Computed values

1. Ca5Ge3H (space group I4/mcm), neutral H vacancy, 36-atom cell, from the pure elements: DFT-PBEsol (remark: doubtful: it relaxed to a cell whose proportions differ from the given one's by over 8%) defect formation enthalpy ΔHf 0.69 eV